1. InS in C2/m: r²SCAN+rVV10, averaged at 300 K average effective mass of holes 0.41 m0
2. ScCd2SbO6 in R3: a calculation of effective masses (r²SCAN on HSE06's structure, without spin-orbit coupling) average effective mass of holes 2.61 m0, DOS effective mass of electrons mde 0.31 m0, electron effective mass in the lightest direction 0.31 m0, electron effective mass in the heaviest direction 0.34 m0, energy separation to the next conduction band at the CBM 2.61 eV, DOS effective mass md* for holes 4.08 m0
3. BiSI in Pnma: a calculation of effective masses (r²SCAN on HSE06+D3's structure, without spin-orbit coupling) average effective mass of holes 0.93 m0, DOS effective mass of electrons mde 1.09 m0, electron effective mass in the lightest direction 0.25 m0, electron effective mass in the heaviest direction 1.13 m0, energy separation to the next conduction band at the CBM 0.10 eV, DOS effective mass md* for holes 3.03 m0
4. CdCaGe2O6 in R3: a calculation of effective masses (r²SCAN on HSE06's structure, without spin-orbit coupling) average effective mass of holes 3.47 m0, DOS effective mass of electrons mde 0.30 m0, electron effective mass in the lightest direction 0.30 m0, electron effective mass in the heaviest direction 0.31 m0, energy separation to the next conduction band at the CBM 4.03 eV, DOS effective mass md* for holes 7.94 m0
5. FeOCl-type TiNBr: r²SCAN+rVV10, averaged at 300 K average effective mass of holes 0.40 m0
6. dolomite-type CaSnB2O6: r²SCAN, averaged at 300 K average effective mass of holes 3.29 m0
7. LiGeBO4 in I-4: a calculation of effective masses (r²SCAN on HSE06's structure, without spin-orbit coupling) average effective mass of holes 4.98 m0, DOS effective mass of electrons mde 0.59 m0, electron effective mass in the lightest direction 0.54 m0, electron effective mass in the heaviest direction 0.63 m0, energy separation to the next conduction band at the CBM 2.94 eV, DOS effective mass md* for holes 15.30 m0
8. CuBiOS in P4/nmm: a calculation of effective masses (r²SCAN on HSE06's structure, without spin-orbit coupling) average effective mass of holes 1.02 m0, DOS effective mass of electrons mde 0.33 m0, electron effective mass in the lightest direction 0.25 m0, electron effective mass in the heaviest direction 0.69 m0, energy separation to the next conduction band at the CBM 0.20 eV, DOS effective mass md* for holes 3.26 m0